clean Ru(0001), inhibitor layer of 1,3-diisopropylimidazol-2-ylidene (bound by IiPr → C9H15N2* + ½ H2), 1.57 nm² supercell by rev-vdW-DF2//r²SCAN+rVV10 (remark: r2SCAN+rVV10 missed its lab check on layers' densities and losses) -> reaction energy per added molecule (from 0 to 0.6 per nm²) -2.40 eV, reaction energy per added molecule (from 0.6 to 1.3 per nm²) -2.01 eV, reaction energy per added molecule (from 1.3 to 1.9 per nm²) -1.07 eV